Within r2SCAN meta-GGA, orthorhombic ScZnAl [No. 71] is found to have a volume-specific absorption cross-section σ_abs/V of a small sphere in H₂O (400–700 nm) of 18 μm²/μm³ and a volume-specific absorption cross-section σ_abs/V of a small sphere in H₂O (700–1350 nm) of 6.5 μm²/μm³.

tetragonal Ca4Pd3Au [No. 123] was studied in r2SCAN meta-GGA, where its distance between the nearest calcium and palladium atoms equals 3.04 Å and its distance between the nearest calcium and gold atoms equals 3.08 Å.